{"formula": "In at the Σ3 (112)[1-10] symmetric tilt grain boundary in fcc Cu", "case": "substituting for Cu on the boundary plane, one solute atom per 0.63 nm²", "xc": "r²SCAN", "remark": "this method missed its lab check", "segregation energy relative to a substitutional site in bulk Cu (negative = favorable segregation) [eV]": -0.21}
{"formula": "gas-phase reaction B(nPr)Cl2 → BCl2 + nPr", "xc": "PBE0-D3(BJ)", "remark": "not checked against measurements", "bond strength as the dissociation enthalpy at T = 298 K [kJ/mol]": 417.3, "reaction entropy at 298 K and 1 bar [J/(mol K)]": 189}
{"formula": "alpha-quartz SiO2", "case": "As at the Si position paired with F at the O position, charge -1, spin 1/2, about C1 symmetry, nucleus: F with 1 Si at 1.58 Å, part of the defect, 2.83 Å from the atom with the most spin", "xc": "PBEsol on HSE06 geometries", "remark": "this charge is never the stable one", "net spin within the atom's Voronoi cell [electrons]": 0.033}
{"formula": "a-InGaZnO4 model prepared by cooling at 3 K/ps", "case": "In atom (neighbours O at 2.07, 2.07, 2.11, 2.22 and 2.27 Å; nearest metal Zn at 3.18 Å; 3.2 Å from the defect) at interstitial H (charge 0; as H on metal; nearest metals Zn at 1.7 Å, Zn at 1.7 Å, Ga at 2.8 Å, In at 3.1 Å and In at 3.2 Å)", "xc": "LAK on r2SCAN geometries", "remark": "a learned potential made the glass; the structure isn't a minimum in HSE06; the isotropic part lacks core polarization; this form is never the stable one in HSE06", "isotropic hyperfine interaction with the indium-115 nucleus [MHz]": -67.9, "¹¹⁵In HFCC (smallest-magnitude principal component) [MHz]": -65.4, "principal value of A(¹¹⁵In) with the second-largest magnitude [MHz]": -67.9, "principal value of A(¹¹⁵In) with the largest magnitude [MHz]": -70.5}
{"formula": "amorphous Al2O3 with OH (rearranged, 5.4 HF adsorbed per nm²)", "case": "A = 1.11 nm² per surface cell", "xc": "rev-vdW-DF2//r2SCAN+rVV10", "remark": "a rebuilt layer, which a real surface needn't reach; one patch of a glass that a learned potential made", "modification-induced vacuum level shift, measured against the potential deep inside the slab [eV]": 0.46}
{"formula": "Mg2Rh", "sg": "No. 139", "xc": "r2SCAN + spin-orbit coupling", "remark": "not checked against measurements", "ballistic conductance per unit area across the (001) plane [×10¹⁵ S/m²]": 0.640, "ballistic conductance per unit area across the (100) plane [×10¹⁵ S/m²]": 0.557, "ballistic conductance per unit area across the (110) plane [×10¹⁵ S/m²]": 0.489, "ballistic conductance per unit area across the (101) plane [×10¹⁵ S/m²]": 0.549, "ballistic conductance per unit area across the (111) plane [×10¹⁵ S/m²]": 0.509, "orientation-averaged ballistic conductance per unit area [×10¹⁵ S/m²]": 0.567}
{"formula": "bare GaAs(110)", "case": "surface As atom (bonded to 3 Ga, and to Si of the adsorbate; 0.4 Å below the adsorbate-free surface's top heavy atom) beside reacted SiCl4 (split into Cl3Si (on As) and Cl (on Ga)), coverage 0.74 per nm²", "xc": "r2SCAN on r2SCAN+rVV10 geometries", "remark": "other products may be lower", "net Bader charge of the arsenic atom in the ground state [e]": -0.78, "final-state Bader charge of As, including the core-hole charge [e]": -0.92}
{"formula": "LaMg2Pd", "sg": "No. 63", "case": "after r2SCAN structural relaxation, unit cell with a < c < b", "xc": "r2SCAN + Boltzmann transport with a constant mean free path", "remark": "not checked against measurements", "three-axis average of the transverse orbital MR at a field-mean free path product of 100 T nm [%]": 4.1, "three-axis average of the transverse orbital MR at a field-mean free path product of 1000 T nm [%]": 94, "longitudinal orbital MR (three-axis average, field × mean free path = 100 T nm) [%]": 2.3, "longitudinal orbital MR (three-axis average, field × mean free path = 1000 T nm) [%]": 31}